DFT results

Sb2Te3 (P-3m1) / r2SCAN+rVV10 / formation enthalpy -0.13 eV per atom [observed: Sb2Te3 (rhombohedral, R-3m): formation enthalpy = -56.5 kJ/mol, or -0.117 eV/atom (298 K)]